{"formula": "Zr9Ni2P4", "sg": "P4/mbm", "xc": "r2SCAN meta-GGA", "density ρ [g/cm³]": 6.59, "energy above the lowest-energy combination of other phases [meV atom⁻¹]": -4, "cohesive energy (E_coh) [eV atom⁻¹]": 6.01, "total DOS at the Fermi energy [per eV per atom]": 0.95}